crystal  symmetry  case  functional  remark  result
NbP (niobium phosphide)  I4₁md  freestanding NW (wire axis ∥ [100], D = 0.49 nm), 4 atoms per unit cell, composition Nb₂P₂, T = 300 K, transport along the wire axis  RPBE on rescaled r²SCAN geometries  not checked against measurements; gapped, so only thermal carriers conduct and the value is very unsure  ballistic conductance 0.0489 G₀; ballistic Landauer conductance per cross-sectional area G/A 0.0195 ×10¹⁵ S/m²; ballistic conductance per unit area normalised by its bulk value 0.315; bulk-normalized conductivity (CRTA, same τ as bulk) 0.0887
Co adatom on a free-standing 1T-TiS₂ monolayer with a nearest-neighbour S divacancy across the layer, one vacancy in the top and one in the bottom face  -  -  r²SCAN+rVV10  not checked against measurements; the empty opening is metastable  through-plane migration barrier across the sheet from the landing site 1.32 eV; energy barrier for passing through the monolayer from its lowest-energy site 1.34 eV
CH₃F(ads) → CH₃(ads) + F(ads) on Si-terminated PtSi(011) (axes b < a < c)  -  -  harmonic transition-state theory on optB88-vdW//rev-vdW-DF2  the same calculation in rev-vdW-DF2 missed its lab check on barriers  log₁₀ of the forward rate constant kf (s⁻¹) at 200 °C 8.7; log₁₀ of the forward rate constant kf (s⁻¹) at 300 °C 9.2; log₁₀ of the forward rate constant kf (s⁻¹) at 400 °C 9.6; common logarithm of the rate constant of the back reaction in s⁻¹ per site, at 300 °C and unit coverages -17.7; reactive sticking coefficient at 300 °C (log10) -2.6
lithium–scandium neutral-atom pair in isolation  -  lowest state found, E_int/Vnn, with Vnn the nuclear repulsion energy  scalar-relativistic r²SCAN  not checked against measurements  screening function at an interatomic distance of 0.7 Å 0.0584; screening function at an interatomic distance of 0.8 Å 0.0440; screening function at an interatomic distance of 0.9 Å 0.0323; screening function at an interatomic distance of 1 Å 0.0232; screening function at an interatomic distance of 1.1 Å 0.0165; screening function at an interatomic distance of 1.2 Å 0.0118
hydrogenated amorphous silicon carbide (a-SiC:H, 42 at.% H, Si₄₀C₄₄H₆₀ cell)  -  one Ar atom, lowest-energy site in one cell, centered 2.85 Å from the nearest atom of the pristine glass, shortest contact Ar–H 2.86 Å  PBE0-D3(BJ) on r²SCAN+rVV10 geometries  not checked against measurements; the glass is a bond-switching model  dissolution energy (referenced to the free gas, negative if favorable) -0.27 eV
glassy InGaZnO₄  -  O atom (bonded to 2 In and 1 Ga; 3.04 Å from the defect) at an O vacancy (charge 0; the missing O was bonded to 2 Ga and 1 Zn; nearest metals Ga at 1.4 Å, Ga at 1.5 Å, Zn at 2.8 Å, In at 2.9 Å and In at 3.4 Å)  r²SCAN  such values missed their lab check; a learned potential made the glass; includes a lasting rearrangement of the glass  ¹⁷O quadrupolar coupling constant C_Q -5.06 MHz; electric field gradient asymmetry parameter 0.66
(H₂)_i in a-InGaO (In:Ga = 2:1)  -  averaged over sites lining the voids  HISS + transition-state theory with r²SCAN prefactors  a learned potential made the glass; not checked against measurements  log10 of the lowest-barrier hop's rate per second, charge 0, H₂ moving to another site, at 100 °C -4.0; log10 of the lowest-barrier hop's rate per second, charge 0, H₂ moving to another site, at 250 °C 0.7; log10 of the lowest-barrier hop's rate per second, charge 0, H₂ moving to another site, at 400 °C 3.3
bare anatase TiO2(101)  -  ordered monolayer of the carboxylic acid C9H18O2 (R-COOH → RCOO* + H*, R = octyl, H* on a surface anion), 5.17 molecules per nm², 2 per cell  BEEF-vdW on rev-vdW-DF2 geometries  not checked against measurements  reaction energy per molecule relative to the uncoated surface and gas-phase molecules (negative = favorable) -1.38 eV
Ru(C₆H₄F₃S)(C₅H₅)(s)  -  P1̄ molecular crystal with 2 formula units in the primitive unit cell  rev-vdW-DF2  this method missed its lab check on differences between like compounds  zero-point energy difference (gas − solid) -3.2 kJ mol⁻¹
isolated Ru adatom at the B-type step of Ru(0001), triangular microfacet, with every third step-edge site occupied by Cu  -  -  GGA-PBEsol  the same calculation in r2SCAN+rVV10 missed its lab check on metal adatoms; functionals disagree on its spin; the added element's arrangement is assumed  Ead at the lower side of the step edge (isolated-atom reference, negative = stable) -6.815 eV
amorphous In-Zn oxide (In:Zn = 1:1)  -  metal with a share of the trapped electrons at an O vacancy holding one H (charge -1; with two electrons trapped on metals)  HSE06 on r²SCAN geometries  such values missed their lab check, which had only other elements; a learned potential made the glass; most sites may ionize in a larger cell; some sites aren't minima in HSE06; most sites are probably less stable than at charge +1  average absolute ¹¹⁵In quadrupole coupling constant C_Q over 8 sites occupied by In 280 MHz; magnitude of the ¹¹⁵In NQCC C_Q, lowest of 8 In-occupied sites 63 MHz; max. absolute ¹¹⁵In QCC (C_Q, 8 In sites) 552 MHz; 1σ dispersion in the magnitude of C_Q (e²qQ/h) for ¹¹⁵In over 8 indium sites 150 MHz
reaction ZrCl₄(g) + Si₂H₆(g) → Zr(SiH₃)Cl₃(g) + SiH₃Cl(g)  -  -  CCSD(T)//ωB97X-D3(BJ)  not checked against measurements; its basis overbinds saddles with such heavy atoms, so the barrier is probably too low  activation enthalpy ΔH‡ at 298 K for the singlet pathway from isolated reactants 150.8 kJ mol⁻¹
RuAl (ruthenium aluminide)  Pm3̄m  Li diffusion by exchange with a vacancy, occupying the Al lattice site, associated with a missing Al atom  r²SCAN  a structure wasn't relaxed in its final electronic state  Q_Bader(Li), lowest-energy state 0.83 e; magnetic moment of the lithium atom in the minimum-energy configuration 0.0 μB; defect relaxation volume in the ground state -2.4 Å3; shortest Li-Ru distance in the lowest-energy state 2.55 Å; shortest Li-Al distance in the lowest-energy state 2.93 Å
monoclinic gallium oxide  -  point defect P_O, charge -1, on the O site with 3 Ga at 1.84 to 1.94 Å, atom: P with 5 Ga at 2.19 to 2.72 Å and 4 O at 2.82 Å, part of the defect  PBEsol ΔSCF on r²SCAN geometries  such values missed their lab check, which had only other elements  P 2p BE shift referenced to the phosphorus-on-gallium defect with charge +2 -7.25 eV
fully H-covered 4H-SiC(0001) with one adatom on each top Si site  -  bis(cyclopentadienyl)ruthenium adsorbed, lateral cell area: 0.98 nm²  transition-state theory on ωB97M-V//r²SCAN+rVV10  not checked against measurements; on the hexagonally stacked one of this polytype's two terraces  log10 of the rate constant for non-dissociative desorption in s⁻¹ at 150 °C 11.3; log10 of the rate constant for non-dissociative desorption in s⁻¹ at 250 °C 12.2; log10 of the rate constant for non-dissociative desorption in s⁻¹ at 350 °C 12.8
cleavage of the Si–N bond of the silicon nitride cluster model Si(NH₂)₂F-NHSiH₃ by H₃PO₄ in aqueous solution  -  no further explicit waters, etchant at 1 mol/L, associative path  ωB97M-V/SMD//B3LYP-D4  this method missed its lab check; probably overstates the barrier, as another protonated group would leave first; ωB97M-V's Si-N barriers are far below those from measured etch rates  Gibbs free energy of activation ΔG‡ at 25 °C for the greatest climb from the reactants or any previously reached minimum (whether or not on the path) 52.2 kJ mol⁻¹; log10 of the per-bond transition state theory rate in s⁻¹ at 25 °C in 1 M etchant 3.7
TiSi₂ (titanium disilicide)  Fddd  B bound to the Si vacancy, B with 3 Si and 3 Ti neighbors  PBEsol on rescaled r²SCAN geometries  not checked against measurements  ZPE-uncorrected E_bind(B_i–vacancy) with attraction taken as positive 1.35 eV; B–vacancy binding energy (relative to interstitial B, positive for attraction, with r2SCAN ZPE correction) 1.37 eV
silicon–tantalum neutral-atom pair in isolation  -  spin-polarized (unrestricted), lowest state found  scalar-relativistic CCSD(T)  less sure, as one determinant describes the pair poorly; unlike r2SCAN's  difference between the numbers of majority- and minority-spin electrons at 1.4 Å 1; difference between the numbers of majority- and minority-spin electrons at 1.8 Å 1
the gas-phase dissociative ionization e⁻ + NHEt → C2H5⁺ + NH + 2 e⁻  -  parent molecule: ethylaminyl radical  PBE0-D3(BJ)//ωB97X-D3(BJ)  not checked against measurements  thermodynamic threshold (T = 0 K) 11.51 eV
MoI3 adsorbed on Si-terminated Mo3Si(110)  -  -  rev-vdW-DF2  this method missed its lab check  adsorption energy, with more negative values meaning stronger binding -5.32 eV; formation energy E_f with respect to solid molybdenum and gaseous HI and H₂ -4.44 eV
SnEt4 adsorbed on α-cristobalite SiO2(101) with 4.9 single silanols per nm²  -  associative (non-dissociative) adsorption at 0.61 nm⁻²  rev-vdW-DF2//r²SCAN+rVV10  the same calculation in r2SCAN+rVV10 missed its lab check  Ead (negative values indicate attraction to the surface) -0.57 eV
one Ru atom on free-standing graphene with a single C vacancy whose 3 rim atoms are replaced by N  -  -  rev-vdW-DF2 on r²SCAN+rVV10 geometries  not checked against measurements  through-plane migration barrier across the sheet from the landing site 2.97 eV
Sc-Ta co-doped m-ZrO₂ (P21/c), 3.12 cat% Sc and 3.12 cat% Ta  -  stress-free, Zr₃₀ScTaO₆₄ SQS supercell, one configuration  HSE06 on r²SCAN+rVV10 geometries  not checked against measurements  relative energy with respect to the ferroelectric Pca2_1 phase -63.5 meV per formula unit
Ir(111) with 1.0 Cl per nm² on its terrace  -  etch step *IrCl3 + *Cl → IrCl4(g) (the Ir is an adatom, and takes Cl from the terrace), 1.02 nm² cell  r²SCAN+rVV10  not checked against measurements; the open-shell product is less sure  overall activation barrier including product desorption (maximum energy increase from any state to a subsequent one) 5.18 eV